Calculated properties

Si–H bond cleavage in SiHF2-H by H2O in aqueous solution (3 further explicit waters, in pure water, associative path) was studied in PBE0-D3(BJ)/SMD//B3LYP-D4 (remark: this method missed its lab check; a structure keeps a stray imaginary mode), where its free energy of the adduct intermediate relative to the isolated reactants at 25 °C equals 18.3 kJ/mol.
the Ga-P hydrolysis step in acidic wet etching of GaP (modeled by the Ga(OH)2(H2O)-PH2 cluster) with aqueous H3O⁺ (2 further explicit waters, etchant at 1 mol/L, hydrolysis) was studied in ωB97M-V/C-PCM//B3LYP-D4 (remark: this method missed its lab check; a structure keeps a stray imaginary mode; includes the metal's uptake of water; the metal may hold too few waters), where its free energy ΔG of the uncleaved intermediate (no group other than water added to the metal) measured from the separate reactants at 25 °C equals -15.8 kJ/mol.
Within ωB97M-V/SMD//B3LYP-D4, the aqueous reaction SiH2(SiH3)-OH + H3PO4 (Si–O cleavage, silicon cluster model) (3 further explicit waters, etchant at 1 mol/L, associative path) (remark: this method missed its lab check; a structure keeps a stray imaginary mode) is found to have a free energy of the adduct intermediate relative to the isolated reactants at 25 °C of 26.6 kJ/mol.